PBEsol+DMFT run on Al2 Cr1 Ga1 (space group I4/mmm, #139), Al_Ga× center, 32 atoms/cell finished: largest long-lived d-shell local moment in the paramagnetic state = 1.685 μ_B, maximum equal-time d-shell moment = 2.493 μ_B
PBEsol+DMFT run on SrCo2Ga2, (100) film, about 10 Å thick finished: largest long-lived d-shell local moment in the paramagnetic state = 0.881 μ_B, maximum equal-time d-shell moment = 1.520 μ_B, QP mass enhancement = 2.022
PBEsol+DMFT run on C8 Cr1 Ta4 W1 Zr2 (space group P-1, #2) finished: largest long-lived d-shell local moment in the paramagnetic state = 1.614 μ_B, maximum equal-time d-shell moment = 2.419 μ_B, QP mass enhancement = 2.302
PBEsol+DMFT run on Cr2PdTe6 (space group P-31m), sheet, 1 layer finished: largest long-lived d-shell local moment in the paramagnetic state = 3.159 μ_B, maximum equal-time d-shell moment = 3.409 μ_B